Simulation summary

In₆P₅As (Pmm2), Ru replacing In (site 4 of 4), 1 in 12 by PET-OMat-S (machine-learned potential) => substitution energy E_sub 1.68 eV